First-principles data

* adsorbed 4-atom Rh cluster on hydroxylated monoclinic-phase HfO₂(1̄11) carrying 2.3 terminal and 2.3 bridging OH per nm², lowest flat-lying form: r2SCAN+rVV10 (remark: the flat form isn't level) closest Rh···Rh contact within the cluster 2.43 Å, shortest distance to a surface O atom 1.96 Å, net Bader charge of the cluster 0.12 e, Hirshfeld net spin population N↑ − N↓ of the cluster 2.0 μ_B, cluster adhesion energy referenced to the unrelaxed gas-phase cluster in its supported shape (positive means bound) 4.91 eV